Computed values

formula	space group	functional	remark	electronic density of states near the Fermi level (within about 0.2 eV) [states/eV per atom]
Ga2PSb	P3m1	r2SCAN+D4	doubtful	0.021